Simulation summary

## alpha-cristobalite SiO<sub>2</sub> (101) surface carrying 4.9 × 10¹⁴ NH<sub>2</sub>/cm², band of the symmetric C-H stretch of CH3 bonded to Si (3 modes per cell) at the reacting site after the step N-H* + SiMe3(NMe2) → N-SiMe3* + HNMe2, lateral cell size 1.6 nm²
r2SCAN+rVV10 results
remark: such values missed their lab check in r2SCAN+rVV10; one of several forms of this termination; the product may have lower forms
min. harmonic freq. in the band: 3006 cm-1
ω<sub>harm</sub> (highest mode of the band): 3011 cm-1